With ωB97M-V/SMD//B3LYP-D4, we obtain for INT2 for Ta–O cleavage by H$_3$PO$_4$ in the Ta$_2$O$_5$ cluster model TaO(OH)$_2$-OTaO(OH)$_2$ in aqueous solution (6 further explicit waters, etchant at 1 mol/L, a path on which the metal first binds the new group; at this point: with the bond whole and a new group other than water on the metal) a Ta-O Wiberg bond order (bond to the leaving group) of 0.48, an intrinsic atomic orbital charge on the central Ta of 2.00 e and an intrinsic atomic orbital charge on the leaving O of -0.80 e.
Calculations on the second TS in the aqueous Ta-O bond-breaking reaction between H$_3$PO$_4$ and the TaO(OH)$_2$-OTaO(OH)$_2$ cluster model of Ta$_2$O$_5$ (4 further explicit waters, etchant at 1 mol/L, a path on which the metal first binds the new group; at this point: Ta-O forms) with ωB97M-V/SMD//B3LYP-D4 yield a Ta-O Wiberg bond order (bond to the leaving group) of 0.86, an intrinsic atomic orbital charge on the central Ta of 1.93 e, an intrinsic atomic orbital charge on the leaving O of -0.79 e and a Ta-O Wiberg bond order (forming bond) of 0.08.